As on Ga's site with added H near the interface of Al2O3 on cation-terminated In0.5Ga0.5As(001), 3.1 Å into the In0.5Ga0.5As from interface 1, the upper cation-terminated (001) face of In0.5Ga0.5As against Al2O3 / HSE06 (remark: one site in one model; shallow levels aren't counted; the passivant doesn't stay bonded at the defect) / stable charge across the gap of In0.5Ga0.5As 1 e